| Formula | Space group | Case | Method | Calculated bandgap [eV] | expt. |
|---|---|---|---|---|---|
| BaSrCrSnO6 | F-43m | -3% biaxial strain in the (001) plane | HSE06 | 2.07 | - |
| HgCd3Te4 | R3m | - | HSE06 | 0.91 | Cd0.75Hg0.25Te (alloy, F-43m): optical gap = 1.15 eV (film, electrodeposited as x = 0.72, annealed at 300 C with Hg loss, optical absorption) |